[transition-state theory on ωB97M-V//r²SCAN+rVV10] a-HfO₂ (6.7 OH/nm²), reaction HfCl4 → HfCl3* + Cl* at a full inhibitor layer of ethanol (bound by EtOH + OH* → C2H5O* + H2O; 5.9 per nm²), less one molecule per cell,, 1.19 nm² supercell, gas pressure 10 Pa (remark: not checked against measurements; one patch of a glass that a learned potential made; the product can fall back, so it assumes a further step that takes 1 s; the top may be a constrained point on the way into the layer; with estimated vibrations): common logarithm of the net per-site reaction rate in s⁻¹ at 150 °C, competition from other reactions ignored = 1.9, common logarithm of the net per-site reaction rate in s⁻¹ at 250 °C, competition from other reactions ignored = -1.1, common logarithm of the net per-site reaction rate in s⁻¹ at 350 °C, competition from other reactions ignored = -3.1
[optB88-vdW//r²SCAN+rVV10] clean tungsten (110) surface, reaction WOCl4 → WOCl3* + Cl* at a full inhibitor layer of butanethiol (bound by BuSH → C4H9* + S* + ½ H2; 2.7 per nm²), in-plane cell area 1.48 nm² (remark: not checked against measurements; an unconfirmed saddle; the inhibitors move aside, over an unknown barrier; the top may be a constrained point on the way into the layer): transition-state energy referenced to the reactants at infinite separation = -1.01 eV
[LAK on r²SCAN geometries] amorphous indium gallium zinc oxide with an atomic ratio of In:Ga:Zn = 2:1:3, O atom (bonded to 3 In and 1 Zn; to 2 In and 2 Zn without the defect; 3.39 Å from the defect) at an O vacancy (charge +2; the missing O was bonded to 1 In, 1 Ga and 2 Zn; nearest metals Zn at 1.8 Å, In at 2.1 Å, Zn at 2.5 Å, Ga at 2.7 Å and Zn at 3.1 Å) (remark: such values missed their lab check; a learned potential made the glass; includes a lasting rearrangement of the glass): C_Q(¹⁷O) = -2.34 MHz
[HSE06-D3(BJ)//r²SCAN+rVV10] a-SiO₂ surface at a coverage of 4.1 Si-CH₃ nm⁻², etch step (*O)2Si(CH3)2 + HF(g) + HF(g) → (*O)SiF(CH3)2 + *OH + HF(g) (HF breaking the Si-O back bond, with a second HF as the proton's relay), cleavage of the 1.65 Å bond of the Si initially coordinated by O at 1.64 and 1.65 Å and C at 1.84 and 1.85 Å, cell area 1.45 nm² (remark: r2SCAN+rVV10 missed its lab check on barriers; may include the release of crowding strain; one patch of a glass that a learned potential made; one site of one small amorphous model): reaction barrier measured from the adsorbed initial state = 1.12 eV, ΔE‡ measured from the separated reactants = 0.29 eV, backward barrier from the surface-bound products = 1.07 eV, largest forward energy span between any two states of the reaction profile, including desorption = 1.14 eV
[rev-vdW-DF2//r²SCAN+rVV10] ClF3 adsorbed on Si0.5Ge0.5(100), with OH on each dimer's Si and H on its Ge, on alternate sides of the row, coverage 0.82 per nm², reacted: split into Cl (on Si) and 3 × F (on Si), 3 Cl-F bonds opened (remark: not checked against measurements; one random arrangement of the alloy; other products may be lower): energy change on reactive adsorption of the gas-phase molecule (negative if exothermic) = -10.62 eV
[RPBE//r²SCAN+rVV10] CuCl₂(001) facet, reaction CuI2* → Cu vacancy + CuI2(g) at a top Cu atom (originally bonded to 4 Cl), 1.67 nm² slab cell (remark: not checked against measurements; a lower magnetic state may exist; its electronic state is in doubt): E_des of the etch product = 1.52 eV
[RPBE//rev-vdW-DF2] CH₂NH₂(ads) → CH₂(ads) + NH₂(ads) on TaSi₂(101̄2) with Si termination: intrinsic activation energy of the surface step, from the adsorbed reactant = 1.16 eV
[DFT-PBEsol] RuSi in Pm3̄m, cubic: a = 2.911 Å; vs measured: a = 2.909 Å (CsCl type)
[ωB97X-D3(BJ)] gaseous La(iPr-fmd), name: (N,N'-diisopropylformamidinato)lanthanum (remark: a ground state's spin is unsure): Hirshfeld partial charge on lanthanum = 0.18 e, Hirshfeld charge on the N,N'-diisopropylformamidinato ligand = -0.18 e
[r²SCAN+rVV10//rev-vdW-DF2] MoOBr4 adsorbed on Mo/N-terminated β-Mo2N(001) (remark: the same calculation in rev-vdW-DF2 missed its lab check): binding energy to the surface (negative if bound) = -7.17 eV, E_form using solid Mo and HBr, H₂O and H₂ gases as references = -8.13 eV
[ωB97X-D3(BJ)] reactant complex of the gas-phase reaction CH3CH2SH + Si(OH)3(Si(OH)3) → SiH(OH)3 + Si(OH)3(SCH2CH3), singlet; second reactant: a molecular model of an oxygen vacancy, which is an Si-Si bond; surface modeled: silica: separation of the silicon and sulfur atoms between which the reaction forms a bond = 5.05 Å, Mayer bond order (MBO) of the Si–S bond created during the reaction = 0.00
[DFT-PBEsol] wurtzite Zn0.67Mg0.33O with La on 8.33% of the cation sites and compensating vacancies on 4.17% of the cation sites, stress-free, one quasi-random Zn26Mg16La4O48 cell (remark: not checked against measurements): lattice constant a = 3.282 Å, c = 5.230 Å
[r²SCAN+rVV10 on r²SCAN geometries] additional Mo atom dissolved in a-SiC:H (42% H), q = +2, EF = Eg/2 above the VBM, average of the lowest-energy sites of all cells (remark: not checked against measurements; the glass is a bond-switching model): solution energy relative to bulk Mo = 4.84 eV, solution energy relative to a free Mo atom = -1.15 eV
[DFT-r2SCAN] Al/W co-doped tetragonal ZrO₂ (P42/nmc) with 12.5% Al and 6.25% W on the cation sites, stress-free, Zr₂₆Al₄W₂O₆₄ SQS supercell, one configuration (remark: the same calculation in r2SCAN+rVV10 missed its lab check; the tetragonal cell is distorted, and is tetragonal only on average): one third of the trace of the static dielectric tensor at fixed strain = 33.6, ε_min^S (static, smallest principal value) = 19.2, second-largest principal static permittivity at constant strain = 31.0, highest principal static relative permittivity at constant strain = 50.4
[DFT-r2SCAN] Co impurity at a Σ19 [11̄0](331) symmetric tilt GB in fcc Cu, substitutional at the most open Cu site, one solute per 1.11 nm² (remark: this method missed its lab check): energy change on moving the solute from a substitutional site in bulk Cu to the segregation site = 0.04 eV
[transition-state theory on ωB97M(2)//PBE0-D3(BJ)] gas-phase reaction InMe3 + HF → InMe2F + CH4 (remark: not checked against measurements; the barrier from the reactants' complex may be much higher): log10 of the rate per molecule in s⁻¹ at a co-reactant partial pressure of 100 Pa and 200 °C = 2.6, log10 of the rate per molecule in s⁻¹ at a co-reactant partial pressure of 100 Pa and 300 °C = 2.7, log10 of the rate per molecule in s⁻¹ at a co-reactant partial pressure of 100 Pa and 400 °C = 2.8
[transition-state theory on rev-vdW-DF2//r²SCAN+rVV10 (no better than guessing on published processes)] bare Mo(110) versus amorphous Si3N4 with 4.3 F and 4.3 NH per nm², initial uptake of MoCl5 after the inhibitor aniline (100 Pa; a layer with a one-molecule gap in each cell wherever it stays), p_precursor = 10 Pa (remark: this method missed its lab check on sticking probabilities; first steps on ideal surfaces, not a film's selectivity; one patch of a glass that a learned potential made; the limits are for a further step that takes 1 s or no time; the slab has a lower form; this approach missed its lab check on selectivity; uptake on Mo(110) may be too high): lower limit of log10 of the uptake rate on Mo(110) over that on fluorinated Si3N4 (250 °C) = 1.5, lower limit of log10 of the uptake rate on Mo(110) over that on fluorinated Si3N4 (400 °C) = 2.2, lower limit of log10 of the uptake rate on Mo(110) over that on fluorinated Si3N4 (550 °C) = 2.5, upper limit of log10 of the uptake rate on Mo(110) over that on fluorinated Si3N4 (250 °C) = 4.8, upper limit of log10 of the uptake rate on Mo(110) over that on fluorinated Si3N4 (400 °C) = 4.7, upper limit of log10 of the uptake rate on Mo(110) over that on fluorinated Si3N4 (550 °C) = 4.6
[ωB97M-V/C-PCM//B3LYP-D4] the aqueous reaction H10N6Si4 (SMILES N1[SiH]2N[SiH]3N[SiH]1N[SiH](N2)N3) + H2O → H12N6OSi4 (SMILES N[SiH]1N[SiH]2N[SiH](O)N[SiH](N1)N2), undissociated molecules at 1 mol/L in pure water, no explicit solvent (remark: checked against only a few measurements): Gibbs free energy change for the reaction at 25 °C = -88.5 kJ/mol
[ωB97M-V/SMD//B3LYP-D4] aqueous-phase Si–O hydrolysis of the borosilicate glass model Si(OH)₃–OB(OH)₂ with H₃O⁺ as the acid, 3 extra explicit H2O, [etchant] = 1 M, associative pathway (remark: this method missed its lab check; the change with temperature is unreliable; probably too high, as the hydronium must stay beside the bond): effective activation Gibbs energy at 80 °C (maximum rise above the lowest preceding minimum, reactants included) = 94.7 kJ/mol, per-bond log10 TST rate (rate in s⁻¹) for 1 M etchant at T = 80 °C = -1.1, effective activation Gibbs energy at 160 °C (maximum rise above the lowest preceding minimum, reactants included) = 112.3 kJ/mol, per-bond log10 TST rate (rate in s⁻¹) for 1 M etchant at T = 160 °C = -0.6
[HSE06 on r²SCAN geometries] InP (F-43m) with Cd replacing 3.12% of the In atoms (6.1×10²⁰ cm⁻³), neutral dopants in a periodic supercell, lattice constants fixed at the undoped r2SCAN+rVV10 values, without SOC (remark: not checked against measurements): Fermi level position below the valence band maximum = 0.178 eV, depth of the Fermi level below the CBM = 1.536 eV
[harmonic transition-state theory on RPBE//rev-vdW-DF2] CH₄* → CH₃* + H* on the Si-terminated tetragonal MoSi₂(112) surface: log₁₀ of the forward rate constant kf (s⁻¹) at 200 °C = -5.2, log₁₀ of the forward rate constant kf (s⁻¹) at 300 °C = -2.5, log₁₀ of the forward rate constant kf (s⁻¹) at 400 °C = -0.7, log10(k_rev/s⁻¹) at 300 °C, per site at unit coverages = -6.0, log10 of the reactive sticking coefficient at 300 °C = -15.7
[DFT-HSE06] oxygen interstitial defect in a-Ga-Zn-O, Ga/Zn = 2/1, site whose q = 0 relaxed structure is a peroxide, cation distances 1.94 Å (Ga) and 1.96 Å (Ga) for one O, 1.89 Å (Ga) and 2.33 Å (Zn) for the other (remark: a learned potential made the glass; not checked against measurements, and a related check on crystals missed; one site in one model): (0/2-) level relative to the valence band maximum = 1.19 eV
[DFT-PBEsol] Mo in Im-3m, step along [01-1] (that of faces tilted towards (111)) on the (211) surface, unreconstructed, one layer high, from the vicinal (322) surface with terraces 9.0 Å wide (remark: rough, as it depends on the slab's thickness; such dipoles came out smaller than the few measured ones): step-induced dipole moment μ per edge repeat (μ > 0 lowers the work function) = 0.123 D
[rev-vdW-DF2] Ti(N(CH3)2)2Cl adsorbed on Si-terminated C49-TiSi2(021) (axes a < c < b): net QTAIM charge on the adsorbate = -0.56 e, Δφ on adsorption at 1.36 nm² per adsorbate = -0.58 eV, wavenumber of the stiffest harmonic adsorbate mode = 3033 cm-1
[a mean-field microkinetic model on r²SCAN+rVV10//rev-vdW-DF2 (worse than guessing on published processes)] thermal ALD growth of Ir on Ir(111) from alternating pulses of [Ir(Me-amd)(CO)₂] and O₂, doses: 10 Pa for 2 s then 100 Pa for 10 s, with 5 s purges, Me-amd: N,N'-dimethylacetamidinate (remark: this model missed its lab check; the model has no sink for the precursor's carbon, so any that stays limits growth; no sign that the precursor is stable): maximum deposition temperature within the ALD window, scanned from 50 to 400 °C = 350 °C
[r²SCAN+rVV10] free-standing (100) slab of polar orthorhombic (Pca21) ZrO₂ with 6 cation layers, biaxially strained by -1.5%, bare surfaces, polar axis [001] (remark: the same calculation in HSE06 missed its lab check; the k-mesh can miss a band edge): ionization energy (IE) from the bulk VBM to the mean vacuum level of the two faces = 7.89 eV
[r²SCAN + Landauer transport] Si substituting for Co at the asymmetric 61.9° grain boundary (1 -5 5)/(-7 -1 1) (Σ17) in fluorite CoSi2, 1.98 antisite defects per nm², lowest-energy structure found (remark: this method missed its lab check on pure metals' clean boundaries; a lower structure may exist; may not be converged): resistance–area product (RA) = 1.64 fΩ m², mean probability of electron backscattering into the (1 5̄ 5) grain for incidence from that grain = 56.9 %, mean probability of electron backscattering into the (7̄ 1̄ 1) grain for incidence from that grain = 56.4 %, G/A (Landauer) = 0.3452 ×10¹⁵ S/m²
[rev-vdW-DF2] H₂ adsorbed on the bare (0001) facet of Co, molecular adsorbate, areal density 1.19 nm⁻² (remark: partly dissociated, with a bond stretched by over 18%; at best metastable, as a reacted form is lower in r2SCAN+rVV10): length of the shortest adsorbate-to-surface H-Co bond = 1.60 Å
[optB88-vdW//rev-vdW-DF2] SiH on Si/Rh(211) at an Si precoverage of 20.6 atoms/nm², slab cell with a surface area of 1.07 nm² (remark: the same calculation in rev-vdW-DF2 missed its lab check on clean surfaces; the surface itself rearranges; the layer rearranges into a lower form than its reference; the layer has a lower arrangement that the search missed): E_form using SiH₄ gas and H₂ gas as references = -0.35 eV, weakening of adsorption relative to the clean surface (positive if weaker) = 2.13 eV
[transition-state theory on r²SCAN+rVV10 with PBEsol's prefactor] isolated Cu adatom on Ru(0001) whose top layer contains Zn at a fraction of 1/4 (remark: not checked against measurements; the slab's magnetism may be an artefact; the added element's arrangement is assumed): adatom hop rate per path along the easy diffusion direction at 25 °C = 1e+07 s⁻¹, adatom hop rate per path along the easy diffusion direction at 100 °C = 1.2e+08 s⁻¹, adatom hop rate per path along the easy diffusion direction at 250 °C = 1.8e+09 s⁻¹, adatom hop rate per path along the easy diffusion direction at 400 °C = 8.5e+09 s⁻¹
[ωB97X-D3(BJ)] gaseous CF3CN⁻, doublet, anion of: trifluoroacetonitrile: bond length r(C-F) = 1.369 Å, C–C separation = 1.519 Å, bond length r(C-N) = 1.218 Å
[RPBE//r²SCAN+rVV10] H-precovered GaN(0001), reaction site excepted, reaction NH3(g) + Cl* → NH2* + HCl(g) (exchange with a surface group; the molecule's H atom bonds to the surface group's Cl atom, and the rest of the molecule stays on the surface) at a surface Ga atom, θ_H = 0.75 ML, neighbouring Ga site occupied by H, cell area 1.05 nm² (remark: not checked against measurements): reactant adsorption energy (negative if bound) = -1.35 eV, energy of the separated products relative to the separated reactants = 0.79 eV